When triclinic C6H6CdINO3 (space group P-1, triclinic) is calculated with r2SCAN+rVV10, the K/G is 2.56, the v_l is 3.08 km/s, the speed of sound (transverse waves) is 1.56 km/s, the v_m is 1.75 km/s, the Debye temp. is 224 K and the κ_ph,min is 0.64 W/(m K).
When Sr2Sb2O2S3 (space group C2/m) is calculated with DFT (r2SCAN), the K/G is 1.99, the v_l is 4.19 km/s, the speed of sound (transverse waves) is 2.30 km/s, the v_m is 2.56 km/s, the Debye temp. is 272 K and the κ_ph,min is 0.62 W/(m K).
When tetragonal La2PdZn3Al4 (space group P-4m2, tetragonal) is calculated with DFT (r2SCAN) (remark: metallic, and in good metals electrons carry most of the heat), the K/G is 1.85, the v_l is 4.98 km/s, the speed of sound (transverse waves) is 2.79 km/s, the v_m is 3.11 km/s, the Debye temp. is 341 K and the κ_ph,min is 0.80 W/(m K).
We ran r2SCAN+rVV10 on orthorhombic PO2F (space group P212121, orthorhombic) and found that its K/G is 1.36, its v_l is 4.26 km/s, its speed of sound (transverse waves) is 2.60 km/s, its v_m is 2.87 km/s, its Debye temp. is 372 K and its κ_ph,min is 1.0 W/(m K).
When tetragonal PdAu4Zn5 (space group P4/mmm, tetragonal) is calculated with DFT (r2SCAN) (remark: metallic, and in good metals electrons carry most of the heat), the K/G is 6.43, the v_l is 3.57 km/s, the speed of sound (transverse waves) is 1.28 km/s, the v_m is 1.45 km/s, the Debye temp. is 174 K and the κ_ph,min is 0.55 W/(m K).
When orthorhombic CaCl2 (space group Pbca, orthorhombic) is calculated with DFT (r2SCAN), the K/G is 2.04, the v_l is 4.96 km/s, the speed of sound (transverse waves) is 2.70 km/s, the v_m is 3.01 km/s, the Debye temp. is 307 K and the κ_ph,min is 0.67 W/(m K).
We ran DFT (r2SCAN) on hexagonal AgAuZn (space group P63/mmc, hexagonal) (remark: metallic, and in good metals electrons carry most of the heat) and found that its K/G is 4.37, its v_l is 3.52 km/s, its speed of sound (transverse waves) is 1.47 km/s, its v_m is 1.67 km/s, its Debye temp. is 195 K and its κ_ph,min is 0.56 W/(m K).
When CaFe2(SeO3)4 (space group P1) is calculated with r2SCAN+U, the K/G is 1.93, the v_l is 4.86 km/s, the speed of sound (transverse waves) is 2.69 km/s, the v_m is 3.00 km/s, the Debye temp. is 374 K and the κ_ph,min is 1.0 W/(m K).
We ran DFT (r2SCAN) on tetragonal YNi2As2 (space group P4/nmm, tetragonal) (remark: metallic, and in good metals electrons carry most of the heat) and found that its K/G is 2.74, its v_l is 5.17 km/s, its speed of sound (transverse waves) is 2.56 km/s, its v_m is 2.88 km/s, its Debye temp. is 341 K and its κ_ph,min is 0.91 W/(m K).
We ran r2SCAN+U on tetragonal CrHfTaO6 (space group P42nm, tetragonal) and found that its K/G is 2.07, its v_l is 6.79 km/s, its speed of sound (transverse waves) is 3.68 km/s, its v_m is 4.11 km/s, its Debye temp. is 543 K and its κ_ph,min is 1.6 W/(m K).
We ran r2SCAN+rVV10 on monoclinic SrCl2·2H2O (space group C2/c, monoclinic) and found that its K/G is 2.67, its v_l is 4.32 km/s, its speed of sound (transverse waves) is 2.16 km/s, its v_m is 2.42 km/s, its Debye temp. is 307 K and its κ_ph,min is 0.87 W/(m K).
When ScHf4Se8 (space group R-3m) is calculated with DFT (r2SCAN) (remark: metallic, and in good metals electrons carry most of the heat), the K/G is 1.46, the v_l is 3.88 km/s, the speed of sound (transverse waves) is 2.32 km/s, the v_m is 2.57 km/s, the Debye temp. is 267 K and the κ_ph,min is 0.58 W/(m K).
We ran r2SCAN+U on triclinic GaV2O5 (space group P-1, triclinic) and found that its K/G is 2.31, its v_l is 8.07 km/s, its speed of sound (transverse waves) is 4.23 km/s, its v_m is 4.73 km/s, its Debye temp. is 648 K and its κ_ph,min is 1.9 W/(m K).
We ran DFT (r2SCAN) on orthorhombic Ba3CaSi2 (space group Ibam, orthorhombic) and found that its K/G is 1.65, its v_l is 3.25 km/s, its speed of sound (transverse waves) is 1.88 km/s, its v_m is 2.09 km/s, its Debye temp. is 186 K and its κ_ph,min is 0.35 W/(m K).
We ran DFT (r2SCAN) on orthorhombic Ba2Sr3Ca3 (space group Pmmm, orthorhombic) (remark: metallic, and in good metals electrons carry most of the heat) and found that its K/G is 2.35, its v_l is 2.78 km/s, its speed of sound (transverse waves) is 1.45 km/s, its v_m is 1.62 km/s, its Debye temp. is 128 K and its κ_ph,min is 0.22 W/(m K).
We ran DFT (r2SCAN) on orthorhombic Fe3Co3Ge2 (space group Pmmm, orthorhombic) (remark: metallic, and in good metals electrons carry most of the heat) and found that its K/G is 2.00, its v_l is 6.07 km/s, its speed of sound (transverse waves) is 3.32 km/s, its v_m is 3.71 km/s, its Debye temp. is 487 K and its κ_ph,min is 1.4 W/(m K).